Calculations on Zr2P2O (space group C2/m) (-3% biaxial strain in the (100) plane) with DFT (PBEsol) yield a calculated energy band gap of 0.0 eV. With BEEF-vdW, we obtain for Ti2Nb (space group I4/mmm) an average DOS within approximately ±0.2 eV of the Fermi level of 1.752 states/eV per atom, an avg. Fermi velocity vF of 2.682 10⁵ m/s, a direction-averaged ωp of 4.910 eV, an in-plane Drude plasma frequency of 4.816 eV, an ωp ∥ c of 5.093 eV and a ⟨ρλ⟩ (orientational average) of 6.814 10⁻¹⁶ Ω m². With rVV10, we obtain for PdAlO2 (space group R-3m) a formation energy from the elements of -2.2 eV per atom. With DFT (PBEsol), we obtain for AlB4N5 (space group I-4) (at 4 GPa) a calculated energy band gap of 3.8 eV.